- hR24-WB3 (R-3m): PET-OMat-S (machine-learned potential) single-crystal elastic constant C44 245.8 GPa, Poisson's ratio (Hill) 0.197, longitudinal wave speed c<sub>L</sub> in a polycrystal 7.863 km/s, S-wave velocity of the polycrystalline material 4.832 km/s, Debye temperature (elastic) 756.6 K
- trigonal Zn<sub>2</sub>NaRbAs<sub>2</sub> (P-3m1): PET-OMat-S (machine-learned potential) single-crystal elastic constant C44 12.77 GPa, Poisson's ratio (Hill) 0.210, longitudinal wave speed c<sub>L</sub> in a polycrystal 3.866 km/s, S-wave velocity of the polycrystalline material 2.342 km/s, Debye temperature (elastic) 260.0 K
- hexagonal LiNaTe (P-62m): MACE-MPA-0 (machine-learned potential) single-crystal elastic constant C44 17.14 GPa, Poisson's ratio (Hill) 0.203, longitudinal wave speed c<sub>L</sub> in a polycrystal 3.744 km/s, S-wave velocity of the polycrystalline material 2.284 km/s, Debye temperature (elastic) 257.2 K
- tetragonal Pt<sub>2</sub>BaAs<sub>2</sub> (I4/mmm): PET-OMAD-S (machine-learned potential) single-crystal elastic constant C44 34.70 GPa, Poisson's ratio (Hill) 0.326, longitudinal wave speed c<sub>L</sub> in a polycrystal 3.510 km/s, S-wave velocity of the polycrystalline material 1.783 km/s, Debye temperature (elastic) 214.9 K
- tetragonal CuLi<sub>3</sub>Cl<sub>4</sub> (I-42m): PET-OMat-S (machine-learned potential) single-crystal elastic constant C44 13.79 GPa, Poisson's ratio (Hill) 0.353, longitudinal wave speed c<sub>L</sub> in a polycrystal 4.266 km/s, S-wave velocity of the polycrystalline material 2.031 km/s, Debye temperature (elastic) 248.7 K
- trigonal VZrI<sub>6</sub> (P-31m): rVV10 (remark: not the ground state) single-crystal elastic constant C44 5.53 GPa, maximum spin magnetic moment on a single atom 2.539 Bohr magnetons, Poisson's ratio (Hill) 0.266
- HgZn5S4Te2 (R3): Stillinger-Weber (force field) single-crystal elastic constant C44 28.16 GPa, Poisson's ratio (Hill) 0.330, longitudinal wave speed c<sub>L</sub> in a polycrystal 4.931 km/s, S-wave velocity of the polycrystalline material 2.486 km/s, Debye temperature (elastic) 288.9 K
- rhombohedral CaBa<sub>2</sub>B<sub>2</sub>O<sub>6</sub> (R-3m): PBEsol (remark: doubtful: the cell is unstable against strain in DFT) single-crystal elastic constant C44 17.36 GPa, Poisson's ratio (Hill) 0.376, longitudinal wave speed c<sub>L</sub> in a polycrystal 5.002 km/s, S-wave velocity of the polycrystalline material 2.234 km/s, Debye temperature (elastic) 314.5 K
- tetragonal AlNi<sub>4</sub>PdP (P4/mmm): SevenNet-0 (machine-learned potential) single-crystal elastic constant C44 56.73 GPa, Poisson's ratio (Hill) 0.369, longitudinal wave speed c<sub>L</sub> in a polycrystal 5.690 km/s, S-wave velocity of the polycrystalline material 2.591 km/s, Debye temperature (elastic) 377.9 K
- cubic Co<sub>4</sub>CuNb (F-43m): PBEsol single-crystal elastic constant C44 107.7 GPa, maximum spin magnetic moment on a single atom 0.799 Bohr magnetons, Poisson's ratio (Hill) 0.312, longitudinal wave speed c<sub>L</sub> in a polycrystal 6.205 km/s, S-wave velocity of the polycrystalline material 3.245 km/s, Debye temperature (elastic) 477.9 K
- tetragonal Al<sub>4</sub>GeSb<sub>2</sub>Te (I-42m): HISS+SOC single-crystal elastic constant C44 44.02 GPa, highest Gamma-point phonon wavenumber of the calculated cell 372.3 cm⁻¹, Poisson's ratio (Hill) 0.253, longitudinal wave speed c<sub>L</sub> in a polycrystal 5.065 km/s, S-wave velocity of the polycrystalline material 2.913 km/s, Debye temperature (elastic) 318.1 K
- cubic AgPdMg<sub>2</sub> (Fm-3m): PBEsol single-crystal elastic constant C44 58.17 GPa, Poisson's ratio (Hill) 0.339, longitudinal wave speed c<sub>L</sub> in a polycrystal 4.458 km/s, S-wave velocity of the polycrystalline material 2.203 km/s, Debye temperature (elastic) 288.7 K
- rhombohedral Al<sub>5</sub>InP<sub>6</sub> (R3): PET-OMat-S (machine-learned potential) single-crystal elastic constant C44 36.68 GPa, Poisson's ratio (Hill) 0.263, empirically predicted hardness H<sub>V</sub> 6.557 GPa, longitudinal wave speed c<sub>L</sub> in a polycrystal 6.971 km/s, S-wave velocity of the polycrystalline material 3.953 km/s, Debye temperature (elastic) 469.2 K
- tetragonal BiSeO (I4/mmm): LDA single-crystal elastic constant C44 4.14 GPa, Poisson's ratio (Hill) 0.393
- KNa2Au3As2 (R-3m): SG4 single-crystal elastic constant C44 17.50 GPa, Poisson's ratio (Hill) 0.301, longitudinal wave speed c<sub>L</sub> in a polycrystal 2.728 km/s, S-wave velocity of the polycrystalline material 1.456 km/s, Debye temperature (elastic) 169.2 K
- tetragonal SrSiN<sub>2</sub> (I-42d): PET-MAD-S 1.6 (machine-learned potential) single-crystal elastic constant C44 92.36 GPa, Poisson's ratio (Hill) 0.281, longitudinal wave speed c<sub>L</sub> in a polycrystal 7.225 km/s, S-wave velocity of the polycrystalline material 3.990 km/s, Debye temperature (elastic) 561.6 K
- trigonal SnPd<sub>3</sub>Mg<sub>2</sub> (P-3m1): PET-OMAD-S (machine-learned potential) single-crystal elastic constant C44 30.48 GPa, Poisson's ratio (Hill) 0.353, longitudinal wave speed c<sub>L</sub> in a polycrystal 4.361 km/s, S-wave velocity of the polycrystalline material 2.076 km/s, Debye temperature (elastic) 275.2 K
- rhombohedral VInO<sub>2</sub> (R-3m): PET-OMat-S (machine-learned potential) single-crystal elastic constant C44 34.54 GPa, Poisson's ratio (Hill) 0.356, longitudinal wave speed c<sub>L</sub> in a polycrystal 5.259 km/s, S-wave velocity of the polycrystalline material 2.483 km/s, Debye temperature (elastic) 347.6 K
- tetragonal ZnLi<sub>2</sub>Br<sub>4</sub> (I-4): PBEsol single-crystal elastic constant C44 8.55 GPa, highest Gamma-point phonon wavenumber of the calculated cell 329.0 cm⁻¹, Poisson's ratio (Hill) 0.302, longitudinal wave speed c<sub>L</sub> in a polycrystal 2.516 km/s, S-wave velocity of the polycrystalline material 1.340 km/s, Debye temperature (elastic) 149.6 K
- Ti3Mo2Co (P4/mmm): PET-OMat-S (machine-learned potential) single-crystal elastic constant C44 22.48 GPa, Poisson's ratio (Hill) 0.412, longitudinal wave speed c<sub>L</sub> in a polycrystal 5.344 km/s, S-wave velocity of the polycrystalline material 2.067 km/s, Debye temperature (elastic) 283.3 K
- Mg3Zn2Sn (P4/mmm): PET-MAD-S 1.6 (machine-learned potential) single-crystal elastic constant C44 14.90 GPa, Poisson's ratio (Hill) 0.353, longitudinal wave speed c<sub>L</sub> in a polycrystal 3.852 km/s, S-wave velocity of the polycrystalline material 1.835 km/s, Debye temperature (elastic) 228.7 K
- hexagonal NiCo<sub>3</sub>Mo<sub>2</sub> (P-6m2): PET-OMat-S (machine-learned potential) single-crystal elastic constant C44 81.95 GPa, Poisson's ratio (Hill) 0.363, longitudinal wave speed c<sub>L</sub> in a polycrystal 5.477 km/s, S-wave velocity of the polycrystalline material 2.542 km/s, Debye temperature (elastic) 367.2 K
- tetragonal GaRh<sub>2</sub>Ta (I4/mmm): PET-OMat-S (machine-learned potential) single-crystal elastic constant C44 74.59 GPa, Poisson's ratio (Hill) 0.376, longitudinal wave speed c<sub>L</sub> in a polycrystal 4.777 km/s, S-wave velocity of the polycrystalline material 2.127 km/s, Debye temperature (elastic) 289.5 K
- hexagonal Al<sub>3</sub>CuNiAuY<sub>3</sub> (P-6): PET-OMat-S (machine-learned potential) single-crystal elastic constant C44 55.62 GPa, Poisson's ratio (Hill) 0.353, longitudinal wave speed c<sub>L</sub> in a polycrystal 4.418 km/s, S-wave velocity of the polycrystalline material 2.107 km/s, Debye temperature (elastic) 261.9 K